Simulation summary

amorphous SiO$_2$ surface with an OH density of 4.1 nm⁻², reaction [C4H10O2Si]H* + Ru(EtCp)2 → [C4H10O2Si]Ru(EtCp)* + EtCpH (Ru(EtCp)2 = bis(ethylcyclopentadienyl)ruthenium) at a full inhibitor layer of butyltrihydroxysilane (bound by Si(nBu)(OH)3 + H* → SiC4H11O2* + H2O; 2.8 per nm²), supercell area 1.45 nm², p$_{gas}$ = 10 Pa
functional: transition-state theory on ωB97M-V//r2SCAN+rVV10
remark: not checked against measurements; one patch of a glass that a learned potential made; the slab has a lower form; with estimated vibrations
log10 of the net rate per site in s⁻¹ at 150 °C, ignoring competing reactions: -19.2
log10 of the net rate per site in s⁻¹ at 250 °C, ignoring competing reactions: -16.1

amorphous HfO2 with 6.7 OH per nm², reaction [C6H5FN]* + HfCl4 → Cl* + [C6H5FN]HfCl3 at a full inhibitor layer of FC6H4NH2 (bound by FC6H4NH2 + OH* → C6H5NF* + H2O; 3.3 per nm²), 1.19 nm² cell, gas at 10 Pa
functional: transition-state theory on ωB97M-V//r2SCAN+rVV10
remark: not checked against measurements; from a constrained structure, not a true saddle; in the adsorbed product the ligand only bridges to the surface; one patch of a glass that a learned potential made; the constraint may raise the top; with estimated vibrations
log10 of the net rate per site in s⁻¹ at 150 °C, ignoring competing reactions: 1.5
log10 of the net rate per site in s⁻¹ at 250 °C, ignoring competing reactions: 1.0
log10 of the net rate per site in s⁻¹ at 350 °C, ignoring competing reactions: 0.7

bare TiN(100), reaction [C6H13BO2]* + Ru(tmm)(CO)3 → [C6H13BO2]Ru(tmm)(CO)2* + CO (Ru(tmm)(CO)3 = tricarbonyl(trimethylenemethane)ruthenium) at a full inhibitor layer of pinacolborane (bound by HBpin → HBpin*; 2.2 per nm²), less one molecule per cell,, 1.78 nm² cell, gas at 10 Pa
functional: transition-state theory on optB88-vdW//r2SCAN+rVV10
remark: not checked against measurements; from a constrained structure, not a true saddle; its electronic state is in doubt; the final products' energy is unknown; with estimated vibrations
log10 of the net rate per site in s⁻¹ at 150 °C, ignoring competing reactions: -20.0
log10 of the net rate per site in s⁻¹ at 250 °C, ignoring competing reactions: -16.2
log10 of the net rate per site in s⁻¹ at 350 °C, ignoring competing reactions: -14.0

bare W(110), reaction Si(OH)(OtBu)3 → Si(OH)(OtBu)2* + OtBu* (Si(OH)(OtBu)3 = tris(tert-butoxy)(hydroxy)silane) at a full inhibitor layer of butanethiol (bound by BuSH → C4H9S* + ½ H2; 6.1 per nm²), less one molecule per cell,, 1.48 nm² cell, gas at 10 Pa
functional: transition-state theory on rev-vdW-DF2//r2SCAN+rVV10
remark: not checked against measurements; a surface atom is drawn up, over an unknown barrier; from a constrained structure, not a true saddle; the final products' energy is unknown; the reference layer relaxed to a lower form; with estimated vibrations
log10 of the net rate per site in s⁻¹ at 150 °C, ignoring competing reactions: -84.0
log10 of the net rate per site in s⁻¹ at 250 °C, ignoring competing reactions: -68.8
log10 of the net rate per site in s⁻¹ at 350 °C, ignoring competing reactions: -58.4